First-principles data

| formula | symmetry | method | result |
|---|---|---|---|
| monoclinic C12H11CdN9O3 | #5 | r2SCAN with spin–orbit coupling | spin-orbit-induced spin splitting in the valence band 0.00 meV; conduction-band spin splitting Δ_c 0.00 meV |
| monoclinic BaSr5Bi4 | #12 | r2SCAN+rVV10 | C11 34.1 GPa; C12 24.2 GPa; C13 9.1 GPa; C22 55.6 GPa; C23 17.8 GPa; C33 66.8 GPa |
| triclinic TlNpSn2Cl8 | #2 | r2SCAN+rVV10 | magnetic moment at the Np site 3.68 Bohr magnetons |
| BaMgZn2Br8 | P-3 | r2SCAN+rVV10 | electron mass m* in the basal (ab) plane 0.31 mₑ; c-axis electron effective mass 0.34 mₑ |
| Mg5PaN5 | C2/m | r2SCAN | DOS(E_F) (with SOC) 0.02 per eV per atom |
| tetragonal Gd3Cu2CmO8 | #99 | r2SCAN | volume per atom 12.9 Å³/atom |
| triclinic LaAg(SO4)2 | #2 | r2SCAN | valence-band separation E_v1 − E_v2 0.00 eV |
| rhombohedral Na3Li3HgBr8 | #166 | r2SCAN+rVV10 | effective mass of electrons 0.44 mₑ |